Calculations on trigonal Ba₃HfZrSnO₉ (No. 156) with r2SCAN yield a min. optical phonon freq. at Γ (imag. as negative) of 94.01 cm^-1, a mean high-frequency relative permittivity of 4.302, a n_avg (long-wavelength limit, mean over directions) of 2.074 and a birefringence Δn (n_e − n_o) of -0.002. Calculations on trigonal RbLiSnCl₆ (No. 149) (at a pressure of 3 GPa) with r2SCAN yield a min. optical phonon freq. at Γ (imag. as negative) of 34.23 cm^-1, a mean high-frequency relative permittivity of 2.803, a n_avg (long-wavelength limit, mean over directions) of 1.674 and a birefringence Δn (n_e − n_o) of -0.057. With GFN1-xTB (tight binding), we obtain for rhombohedral ordered PbSe₀.₈Te₀.₂ (No. 166) (under biaxial strain of -2% in the (0001) plane) a min. optical phonon freq. at Γ (imag. as negative) of -69.93 cm^-1. Calculations on Ca3BAsO3 (P63/mmc) with r2SCAN+D4 yield a min. optical phonon freq. at Γ (imag. as negative) of 83.19 cm^-1, a mean high-frequency relative permittivity of 4.741, a n_avg (long-wavelength limit, mean over directions) of 2.178 and a birefringence Δn (n_e − n_o) of -0.124. Calculations on tetragonal FrRbK₂OBr₂ (No. 107) with PBEsol yield a min. optical phonon freq. at Γ (imag. as negative) of 33.05 cm^-1. Calculations on tetragonal MgAg₂GeO₄ (No. 82) with MACE-MPA-0 (machine-learned potential) yield a min. optical phonon freq. at Γ (imag. as negative) of 29.38 cm^-1. Calculations on tetragonal ordered Ge₀.₂₅Si₀.₇₅ (No. 122) (+3% strain applied along the [100] axis) with GFN1-xTB (tight binding) yield a min. optical phonon freq. at Γ (imag. as negative) of 95.51 cm^-1. With PBEsol, we obtain for tetragonal YIn₄N₅ (No. 119) a min. optical phonon freq. at Γ (imag. as negative) of 68.36 cm^-1. With HSE06, we obtain for tetragonal Ba₂ZnGa (No. 123) a min. optical phonon freq. at Γ (imag. as negative) of 12.45 cm^-1. In experiments on unstrained CaO2 (tetragonal, I4/mmm), the refractive index is 1.895 (at 589 nm). With r2SCAN+D3(BJ)-ATM, we obtain for orthorhombic CaO₂ (No. 33) (under biaxial strain of -3% in the (001) plane) a min. optical phonon freq. at Γ (imag. as negative) of 135.4 cm^-1, a mean high-frequency relative permittivity of 3.268 and a n_avg (long-wavelength limit, mean over directions) of 1.808. With PBEsol+D3(BJ), we obtain for SnF4 (I-43m) (at 6 GPa) a min. optical phonon freq. at Γ (imag. as negative) of -155.7 cm^-1. With EAM (force field), we obtain for Ti3Co2Cu (P4/mmm) a min. optical phonon freq. at Γ (imag. as negative) of 127.9 cm^-1. With MACE-MPA-0 (machine-learned potential), we obtain for trigonal Sc₂AgGa₃ (No. 156) a min. optical phonon freq. at Γ (imag. as negative) of 94.32 cm^-1. Calculations on trigonal CV₂ (No. 164) with PET-MAD-S 1.6 (machine-learned potential) yield a min. optical phonon freq. at Γ (imag. as negative) of 224.3 cm^-1. Calculations on orthorhombic PdInSn (No. 46) with PET-OMat-S (machine-learned potential) yield a min. optical phonon freq. at Γ (imag. as negative) of 65.42 cm^-1. With MACE-MPA-0 (machine-learned potential), we obtain for rhombohedral YHf₂ (No. 166) a min. optical phonon freq. at Γ (imag. as negative) of 62.40 cm^-1. With r2SCAN, we obtain for Ba3Lu4O9 (R3) (+1.5% shear strain between [1-100] and [0001]) a min. optical phonon freq. at Γ (imag. as negative) of 34.10 cm^-1, a mean high-frequency relative permittivity of 4.011 and a n_avg (long-wavelength limit, mean over directions) of 2.003. With r2SCAN, we obtain for monoclinic K₂AcLaS₄ (No. 10) a min. optical phonon freq. at Γ (imag. as negative) of 60.45 cm^-1, a mean high-frequency relative permittivity of 4.214 and a n_avg (long-wavelength limit, mean over directions) of 2.053. Calculations on hexagonal MnSi₂ (No. 181) with PET-OMat-S (machine-learned potential) yield a min. optical phonon freq. at Γ (imag. as negative) of 59.11 cm^-1. Calculations on orthorhombic Ti₄TaV₃Mn₂ (No. 38) ([100] axis strained by +3%, remaining dimensions unchanged) with PBEsol yield a min. optical phonon freq. at Γ (imag. as negative) of 63.32 cm^-1. Calculations on tetragonal Cd₂PbSSeTe (No. 107) with PBEsol yield a min. optical phonon freq. at Γ (imag. as negative) of 23.08 cm^-1. With LDA, we obtain for orthorhombic AuSnSb₂ (No. 65) a min. optical phonon freq. at Γ (imag. as negative) of 63.92 cm^-1. With r2SCAN, we obtain for W2N (P63/mmc) (+0.8% biaxial strain in the (0001) plane) a min. optical phonon freq. at Γ (imag. as negative) of 23.69 cm^-1. Calculations on tetragonal CsK₂AsO₄ (No. 121) with r2SCAN yield a min. optical phonon freq. at Γ (imag. as negative) of 51.39 cm^-1, a mean high-frequency relative permittivity of 2.546, a n_avg (long-wavelength limit, mean over directions) of 1.596 and a birefringence Δn (n_e − n_o) of 0.000. With PBEsol, we obtain for TaNbW6 (P4/mmm) a min. optical phonon freq. at Γ (imag. as negative) of 130.3 cm^-1, a basal-plane resistivity due to electron-phonon scattering at room temperature of 4.954 uOhm cm, a ρ_ph(300 K) along c of 4.826 uOhm cm, a λ_ep of 0.215 and a conduction-electron mean free path at room temperature of 20.14 nm. With r2SCAN+D4, we obtain for rhombohedral ThOHCl (No. 166) a min. optical phonon freq. at Γ (imag. as negative) of 65.55 cm^-1, a mean high-frequency relative permittivity of 4.198, a n_avg (long-wavelength limit, mean over directions) of 2.049 and a birefringence Δn (n_e − n_o) of -0.243. With PBEsol, we obtain for tetragonal PdAu₂In (No. 119) a min. optical phonon freq. at Γ (imag. as negative) of 84.23 cm^-1. With PBEsol, we obtain for tetragonal ordered ZnGe₀.₅Si₀.₅N₂ (No. 121) a min. optical phonon freq. at Γ (imag. as negative) of 180.7 cm^-1, a mean high-frequency relative permittivity of 5.657 and a n_avg (long-wavelength limit, mean over directions) of 2.378. Calculations on orthorhombic Fe₂BiSbO₈ (No. 71) (+2.4% strain applied along the [100] axis) with SevenNet-0 (machine-learned potential) yield a min. optical phonon freq. at Γ (imag. as negative) of 68.23 cm^-1. Experiment gives Sc2Si2O7 (thortveitite, C2/m) a refractive index of 1.793 (single crystal, at 589 nm, middle principal value). With PBEsol, we obtain for monoclinic Sc₂Si₂O₇ (No. 14) a min. optical phonon freq. at Γ (imag. as negative) of 92.29 cm^-1, a mean high-frequency relative permittivity of 3.639 and a n_avg (long-wavelength limit, mean over directions) of 1.908. Calculations on rhombohedral ordered In₀.₆Al₀.₄Sb₀.₄As₀.₆ (No. 160) (+2% strain applied along the [1-100] axis) with N12 yield a min. optical phonon freq. at Γ (imag. as negative) of 31.51 cm^-1. As measured, CuAlS2 (chalcopyrite, I-42d) has a refractive index of 2.4. Calculations on hexagonal CuAlS₂ (No. 194) with PBEsol yield a min. optical phonon freq. at Γ (imag. as negative) of 23.92 cm^-1, a mean high-frequency relative permittivity of 7.130 and a n_avg (long-wavelength limit, mean over directions) of 2.670.